Simulation summary

formula  system  functional  remark  result
near-interface oxygen interstitial in a-SiO2/ML-MoS2  7.8 Å into the amorphous SiO2 from interface 2, bonded to 1 O + 1 Si at charge 0, bonded to 2 Si at charge -2  TASK  one site in one model; the same calculation in HSE06 missed its lab check  (0/-2) charge transition level above the VBM of monolayer MoS2 0.81 eV
Mo vacancy near the amorphous HfO2/monolayer MoS2 interface  3.0 Å into the monolayer MoS2 from interface 1, at a site bonded to 6 S  TASK  one site in one model; a metastable level in HSE06; the carrier is trapped on other atoms nearby; not converged with the cell's size; the same calculation in HSE06 missed its lab check  (-1/-2) charge transition level above the VBM of monolayer MoS2 1.44 eV
an O vacancy near the interface of amorphous Al2O3 on monolayer MoS2  4.8 Å into the amorphous Al2O3 from interface 2, at a site bonded to 3 Al  HSE06+D3(BJ)  one site in one model; one charge is only metastable; a lower structure may be missing; this method missed its lab check  (+2/+1) charge transition level above the VBM of monolayer MoS2 3.05 eV; E_C − ε(+2/+1) for monolayer MoS2 -0.93 eV; (+2/+1) charge transition level above the a-Al2O3 VBM 3.97 eV; trap level (+2/+1) below E_C of a-Al2O3 1.47 eV